Computed values

At the rVV10 level, ordered TiS0.2Se1.8 (P3m1) shows a density of states N(E) averaged over approximately E_F ± 0.4 eV of 0.409 states/eV per atom, a VRH shear modulus G of 23.21 GPa, a polycrystalline Young's modulus (Hill) of 58.09 GPa, a C11 of 108.5 GPa, a C12 of 27.00 GPa and a C13 of 17.79 GPa.